Calculated properties

Sr₄OF₆ (space group P4₂/nmc)
functional: r2SCAN shifted to the HSE06 gap
photon energy at which the direct absorption coefficient reaches 1 μm⁻¹: 5.57 eV
calculated E_onset − Eg: 0.11 eV
photon energy at which the direct absorption coefficient reaches 10 μm⁻¹: 6.62 eV
α_dir(589 nm): 0.00 per μm
η_max of an ideal 0.5 μm thick solar cell (direct transitions only): 0.0 %

SmRh₂B₂C (space group I4/mmm)
functional: r2SCAN
electronic DOS at the Fermi energy: 0.32 per eV per atom